Task: estimate the evGW0@r2SCAN result for Cu3TaS3Se (space group R3m).
Answer: calculated bandgap energy 2.86 eV

Q: What does HSE06 give for LaNa2S3ScSe (space group Pm)?
A: The calculated bandgap energy is 2.84 eV.

Task: estimate the MACE-MPA-0 (machine-learned potential) result for PtMn (space group P4/mmm) (+0.8% uniaxial strain along [001]).
Answer: maximum phonon frequency at Γ (simulation cell) 224.6 cm^-1, strain-induced change in total energy 0.363 meV/atom and applied uniaxial stress (σ > 0 for tension) 0.996 GPa

Q: What does WC give for CaFH2Rb (space group P4/mmm)?
A: The calculated lowest direct band-gap energy E_dir is 2.875 eV.

Q: What does HSE06 give for OsP4 (space group C2221)?
A: The average volume per atom is 15.4 A^3/atom.

Q: What does SCAN give for B2CLuNi2 (space group I4/mmm) (+0.5% uniaxial deformation along [001])?
A: The average volume per atom is 10.3 A^3/atom.

Task: estimate the PBEsol result for BaRuAs2 (space group R-3m).
Answer: formation enthalpy -0.59 eV atom⁻¹

Q: What does AK13 give for Al4P2AsSb (space group R3m)?
A: The electron effective mass m* is 0.47 m₀.